otherwise hydrogen-covered silicon (110) surface, reaction I* + H* → HI(g) (recombinative desorption) at two top atoms that face each other across a trough (Si-I and Ge-H), 1.25 nm² cell by r2SCAN+rVV10 => change in zero-point energy on reaction to the separated products -0.09 eV